InB3NP3 (Pm) was studied in GFN1-xTB (tight binding), where its volume equals 13.5 Å³ per atom. HgAsN (P3m1) was studied in RPA@r2SCAN (remark: doubtful: it includes the strain energy of another functional's geometry), where its E_form equals 0.45 eV atom⁻¹. Within rVV10, Ga7AlS8 (P3m1) is found to have a hole effective mass mh* harmonically averaged over directions of 0.407 m_0. rhombohedral PtAg intermetallic (R-3m) ((0001) in-plane biaxial strain of +1%, no out-of-plane cell relaxation) was studied in r2SCAN, where its average DOS within approximately ±0.2 eV of the Fermi level equals 0.657 states/eV per atom, its ⟨vF⟩ equals 5.518 10⁵ m/s, its E_strained − E_unstrained equals 4.086 meV per atom and its ⟨σ∥⟩ (tension positive) equals 3.975 GPa. Within PBEsol, hexagonal Mn2Pb intermetallic (P-62m) is found to have an E_form of 0.62 eV atom⁻¹. monoclinic ordered NbZrSe3.5Te0.5 (Pm) was studied in vdW-DF2 (remark: doubtful: it includes the strain energy of another functional's geometry), where its E_form equals -0.92 eV atom⁻¹. monoclinic NbWCoAl6 intermetallic (P2) was studied in PET-OMat-S (machine-learned potential), where its min. optical phonon freq. at Γ (imag. as negative) equals -82.98 cm-1. Within r2SCAN, hexagonal Co3N is found to have a magnetic moment of 0.93 μ_B/atom.